DFT results

With r²SCAN+rVV10, we obtain for the reaction Ru(tmm)(CO)3 → Ru(tmm)(CO)2* + CO (Ru(tmm)(CO)3 = tricarbonyl(trimethylenemethane)ruthenium) at a full inhibitor layer of 1,3-diisopropylimidazol-2-ylidene (bound by IiPr + H* → C9H17N2*; 0.7 per nm²) on OH-terminated amorphous SiO2 (4.1 OH nm⁻²) (supercell area of 1.45 nm²) (remark: an unconfirmed saddle; one patch of a glass that a learned potential made; the slab has a lower form) a Ru–O distance between the reacting atoms in the transition state of 2.61 Å and a Ru–C distance between the reacting atoms in the transition state of 2.62 Å.